Simulation summary

| Compound | Symmetry | Case | Theory | Ionization energy [eV] |
|---|---|---|---|---|
| rhombohedral Ga₂NiO₆Sn(11-20) surface | #146 | outermost layer O, subsurface O and O, from the bulk band edges | r2SCAN+U | 8.16 |
| orthorhombic HgS₄Zn₃(010) surface | #31 | outermost layer HgZnS, subsurface S, from the bulk band edges | DFT-HSE06 | 6.55 |